α-cristobalite SiO2(101) with 4.9 single silanols per nm², band of the bend of OH bonded to Mo (one mode per cell) at the reacting site before the step O-MoCl3(OH)* + H2O → O-MoCl2(OH)2* + HCl (earlier: MoCl5 binds at O-H and loses Cl as HCl, then H2O replaces the grafted group's Cl with OH, releasing HCl), 1.6 nm² cell; GGA-PBEsol (remark: such values missed their lab check in r2SCAN+rVV10); band position (harmonic approximation) 1187 cm⁻¹
a shorted capacitor of wurtzite Al0.67Sc0.33N (0001) on Pt(111) and under W-ended WN(0001), 8 cation planes thick, ordered alloy with zigzag chains of the rarer cation, fcc Pt and NiAs-type WN strained to fit the film, abrupt single-domain model, polarized away from the top interface, at the interface that the polarization points toward; r2SCAN+rVV10 (remark: not checked against measurements); areal density of contacts between aluminum in the film and platinum in the electrode 10.9 per nm²; d_min(Al_film–Pt_electrode) 2.51 Å; average Al–Pt contact length (Al in the film, Pt in the electrode) 2.71 Å; areal density of contacts between scandium in the film and platinum in the electrode 14.5 per nm²; d_min(Sc_film–Pt_electrode) 2.68 Å; average Sc–Pt contact length (Sc in the film, Pt in the electrode) 3.11 Å
the aqueous cleavage of the Si-H bond of SiH(SiH3)F-H (a cluster model of silicon) by water, 3 further explicit waters, in pure water, associative path; ωB97M-V/SMD//B3LYP-D4 (remark: this method missed its lab check); gas-phase electronic energy term in the Gibbs free energy barrier ΔG‡ at 25 °C 57.8 kJ mol⁻¹; implicit solvation contribution to the free energy barrier at 25 °C -17.0 kJ mol⁻¹; zero-point energy contribution to the Gibbs free energy of activation at 25 °C -7.8 kJ mol⁻¹; thermal enthalpy term in the activation free energy at 25 °C -0.1 kJ mol⁻¹; -TΔS term in the Gibbs free energy barrier at 25 °C 39.9 kJ mol⁻¹
aqueous-phase rupture of the Si–O linkage by the HF₂⁻ ion in aluminum silicate modeled as the cluster SiF₃-OAl(OH)₂(H₂O), 3 additional explicit water molecules, 1 M etchant, associative pathway, not the lowest path found; PBE0-D3(BJ)/SMD//B3LYP-D4 (remark: this method missed its lab check; the metal has fewer neighbors than in many solids, so may react far more easily than its film; the metal may hold too few waters; forms with a further bridge, which can be much lower, were left out); ΔG‡(25 °C, largest rise from reactants or any earlier minimum) 46.2 kJ mol⁻¹
monoclinic HfO₂, (Al_Hf–Cuᵢ) defect complex, most stable configuration of each charge state; r²SCAN (remark: the supercell may bias an open shell's anisotropy; not checked against measurements); minimum principal component of the elastic dipole tensor, charge state +1, Fermi level at the valence band maximum (positive for expansion) -6.8 eV; middle principal elastic dipole moment at charge +1, Fermi level at VBM (sign convention: positive expands the crystal) 2.6 eV; P_1 in the +1 charge state for E_F = E_v (elastic dipole principal values ordered P_1 ≥ P_2 ≥ P_3, positive for dilatation of the crystal) 4.4 eV
Al(111) (clean surface), Mo atom (bonded to 6 F) of intact adsorbed MoF6, areal coverage of 0.91 per square nanometer; r2SCAN ΔSCF on r2SCAN+rVV10 geometries (remark: its lab check passed, but had no case like this; its calibration, in a metal, may not carry over; at best metastable, as a reacted form is lower; about the mean of a spin-split line; less sure for a transition metal in a compound); Mo 3d5/2 BE (vs. E_F, one-point calibration to experiment) 229.25 eV
cubic Y2O3 in Ia-3, Hf on Y's site next to interstitial H, in its lowest form at each charge; HSE (remark: the pair may not be bound; not checked against measurements); hydrostatic strain-induced shift in formation energy for charge state q = +2 at ΔV/V = -1.5%, with E_F at the valence band maximum -44 meV; hydrostatic strain-induced shift in formation energy for charge state q = +2 at ΔV/V = +1.5%, with E_F at the valence band maximum 40 meV; ΔE_f at -2% biaxial strain in the (001) plane, lowest-energy defect orientation, q = +2, E_F = E_VBM -36 meV; ΔE_f at +2% biaxial strain in the (001) plane, lowest-energy defect orientation, q = +2, E_F = E_VBM 144 meV; formation enthalpy change of the defect in charge state +2 with uniaxial loading along [110] to -1% strain, preferred orientation, Fermi energy at the valence-band edge -26 meV; formation enthalpy change of the defect in charge state +2 with uniaxial loading along [110] to +1% strain, preferred orientation, Fermi energy at the valence-band edge 6 meV
a-Si₂N₂O (1.7 NH₂ nm⁻², 3.4 OH nm⁻², 3.4 NH nm⁻²), etch step (*NH)(*O)SiF2 + HF(g) → (*NH)SiF3 + *OH (HF breaking the Si-O back bond, with a neighbouring group of the surface as the proton's relay; once the site has reacted with 1 HF), at the Si coordinated before reaction to two F (1.58, 1.60 Å), one O (1.62 Å) and one N (1.68 Å), the 1.62 Å bond breaking, 1.18 nm² cell; HSE06-D3(BJ)//r2SCAN+rVV10 (remark: not checked against measurements; one patch of a glass that a learned potential made; one site of one small amorphous model; the surface is metastable, as it has a lower form); initial-state adsorption energy E_ad (negative for binding) -0.96 eV; ΔE_rxn (separated reactants → product, best site found) -0.67 eV